Compound; Symmetry; Case; Theory; Remark; Result
Hg4ZnSe2Te3; No. 160; under biaxial strain of -2% in the (11-20) plane; Stillinger-Weber (force field); without LO-TO splitting; highest zone-center phonon 295 cm⁻¹
HfTa2VC2; Pm; -; r²SCAN-L; -; density of states within about 0.2 eV of the Fermi level 0.612 states/eV per atom
nickel metasilicate; No. 148; -0.75% [0001] uniaxial strain; PBEsol+DMFT; -; "largest lasting moment of a d shell in the paramagnet 1.883 μB; largest instantaneous moment of a d shell 1.913 μB"
YZrInGa; No. 99; lattice fixed to that of ScZrInGa; optB88-vdW; doubtful; mean Fermi velocity 2.999 10⁵ m/s
ordered Al0.75In0.25N; No. 215; -; RPA@r²SCAN; -; formation energy -1.14 eV per atom
WTa2S2Se4; No. 8; -; DFT-PBEsol; -; theoretical band gap 0.00 eV
Fe2BiSbO8; No. 71; +0.8% [100] uniaxial strain; DFT-HSE06; -; magnetic moment 0.00 μB per atom
TiTa5; No. 12; -; DFT-HSE06; -; formation energy 0.04 eV per atom
ZrAuGa2; P4/mmm; -; DFT-PBEsol; without LO-TO splitting; highest zone-center phonon 227 cm⁻¹
C15 Laves phase TaV2; -; ε = -3% along [110], all other strain components zero; DFT-r2SCAN; -; "density of states within about 0.2 eV of the Fermi level 1.381 states/eV per atom; energy relative to the unstrained cell 10.08 meV/atom; uniaxial stress, positive in tension -8.062 GPa"
CsLi2P; No. 166; -; QSGW; -; theoretical smallest direct gap 2.143 eV
TaMo4; No. 166; -; DFT-HSE06; -; volume 15.8 Å³ per atom
TiNbGeC; No. 164; -; DFT-r2SCAN; -; "density 6.755 g/cm³; mean distance to the nearest neighbour 2.304 Å; lattice constant a 3.154 Å; lattice constant c 12.86 Å; mean distance from the Ge site to its 12 nearest neighbours 2.946 Å"
ordered Cs0.5Li0.5I; No. 71; -; r²SCAN+D3(BJ)-ATM; doubtful; hole mass (harmonic mean over directions) 1.014 m_e
GaAlBAs3; P3m1; at 2.5 GPa; TM; -; theoretical band gap 0.49 eV
BeLi2Cl4; I-42m; -; HSEsol; -; electron effective mass 0.48 electron masses
Pt5AgSi; No. 123; -; DFT-HSE06; -; formation energy -0.37 eV per atom
RbZn2BO3Cl2; No. 155; at 3 gigapascals; DFT-r2SCAN; -; volume 19.7 Å³ per atom
ordered Mg0.75Cd0.25O; No. 47; -; HSE06+BSE; -; refractive index at 589 nm with excitons 1.976
Cs2Rb6TeSe3; Fmm2; -; DFT-HSE06; -; formation energy -1.14 eV per atom
Sr4ZnCdBi4; No. 8; under biaxial strain of +2.4% in the (001) plane; DFT-PBEsol; -; lowest optical phonon at the zone centre (negative if imaginary) 39.05 cm⁻¹
HfIrCu; No. 63; under biaxial strain of -2.25% in the (010) plane; rev-vdW-DF2; -; "density of states within about 0.2 eV of the Fermi level 0.505 states/eV per atom; energy relative to the unstrained cell 14.21 meV/atom; mean in-plane stress, positive in tension -6.470 GPa"
SrSbAsO6; No. 149; lattice fixed to that of BaSbAsO6; DD-PBE0; -; theoretical band gap 6.08 eV
SrPdCd; P-6m2; -; r²SCAN+SOC; doubtful; mean Fermi velocity 6.598 10⁵ m/s